Calculated properties

We ran DFT-r2SCAN on breyite (CaSiO3) (P-1) and found that its shear modulus G is 43 GPa and its elastic modulus is 110 GPa. When monoclinic Ba2Bi2O5 (No. 14) is calculated with r2SCAN+rVV10, the shear modulus G is 27 GPa and the elastic modulus is 69 GPa. When hexagonal Ba3ErMn2O9 (No. 194) is calculated with DFT-r2SCAN, the shear modulus G is 67 GPa and the elastic modulus is 173 GPa. When orthorhombic MnFe2Ge3 (No. 65) is calculated with DFT-r2SCAN, the shear modulus G is 73 GPa and the elastic modulus is 178 GPa. When Co3ZnN (Pm-3m) is calculated with DFT-r2SCAN, the shear modulus G is 110 GPa and the elastic modulus is 282 GPa. When CrVO4 (Cmmm) is calculated with r2SCAN+U, the shear modulus G is 107 GPa and the elastic modulus is 279 GPa. When monoclinic Ca2Zr3O8 (No. 12) is calculated with DFT-r2SCAN, the shear modulus G is 52 GPa and the elastic modulus is 136 GPa. When SrZrO3 (Pnma) is measured, the Young's modulus is 170 GPa (perovskite). When orthorhombic SrZrO3 (strontium zirconate) (No. 62) is calculated with DFT-r2SCAN, the shear modulus G is 90 GPa and the elastic modulus is 227 GPa.